Simulation summary

Q: What does DFT (PBEsol) give for LaPd2 (Fd-3m)?
A: The electronic DOS in a window of about ±0.2 eV centered on the Fermi energy is 0.487 states/eV per atom.

Task: estimate the HSE12 result for the Mg-Ir-Ga compound MgIr$_{2}$Ga (Fm-3m).
Answer: electronic DOS in a window of about ±0.2 eV centered on the Fermi energy 0.183 states/eV per atom and average Fermi velocity 13.29 10⁵ m/s